{"compound": "monoclinic Li2HgSiSSe3", "space_group": "Cm", "method": "GGA-PBEsol", "remark": "doubtful", "hole mass (harmonic mean over directions) [m_e]": 1.046}
{"compound": "BeMg3Te3S", "space_group": "Cm", "method": "v2-sregTM", "hole mass (harmonic mean over directions) [m_e]": 0.462}
{"compound": "tetragonal lithium aluminum disulfide", "space_group": "I-42d", "method": "PBEsol+SOC", "hole mass (harmonic mean over directions) [m_e]": 0.708}
{"compound": "tetragonal BaMgTiSe4", "space_group": "P4/nbm", "method": "r²SCAN", "hole mass (harmonic mean over directions) [m_e]": 1.145}
{"compound": "monoclinic In3AsS3", "space_group": "Cm", "method": "MS-PBEl", "hole mass (harmonic mean over directions) [m_e]": 0.641}
{"compound": "rhombohedral Hf3TeSe8", "space_group": "R-3m", "method": "r²SCAN+rVV10", "hole mass (harmonic mean over directions) [m_e]": 0.651}
{"compound": "monoclinic K4BaSnSe2Te2", "space_group": "Pm", "method": "GGA-PBEsol", "hole mass (harmonic mean over directions) [m_e]": 1.251, "shear modulus (Hill average) [GPa]": 4.75, "Young's modulus (Hill average) [GPa]": 12.40, "Poisson's ratio (Hill average)": 0.304, "longitudinal speed of sound in a polycrystal [km/s]": 2.308}
{"compound": "Li3SbO4", "space_group": "P-43n", "method": "TM", "remark": "doubtful", "hole mass (harmonic mean over directions) [m_e]": 1.618}
{"compound": "CsLi2AsBr6", "space_group": "R-3", "method": "GGA-PBEsol", "remark": "doubtful", "hole mass (harmonic mean over directions) [m_e]": 2.121}
{"compound": "hexagonal ZnWN2", "space_group": "P6_3/mmc", "method": "SCAN", "hole mass (harmonic mean over directions) [m_e]": 0.646}
{"compound": "K2Na2SSe", "space_group": "P4mm", "method": "MS2", "remark": "doubtful", "hole mass (harmonic mean over directions) [m_e]": 1.549}
{"compound": "SrAu2SiSSe3", "space_group": "P1", "method": "AM05", "hole mass (harmonic mean over directions) [m_e]": 0.427}
{"compound": "orthorhombic K2MgBrClI2", "space_group": "Immm", "method": "r²SCAN", "hole mass (harmonic mean over directions) [m_e]": 1.179, "highest zone-centre vibration of the computed cell [cm⁻¹]": 271.5}
{"compound": "tetragonal LiSrSb", "space_group": "P4/nmm", "method": "r²SCAN", "hole mass (harmonic mean over directions) [m_e]": 0.306}
{"compound": "InGaS2Se", "space_group": "Cmc21", "method": "r²SCAN+D3(BJ)", "hole mass (harmonic mean over directions) [m_e]": 0.839}
{"compound": "rhombohedral KLu2NbO6", "space_group": "R3", "method": "SOGGA", "remark": "doubtful", "hole mass (harmonic mean over directions) [m_e]": 2.465}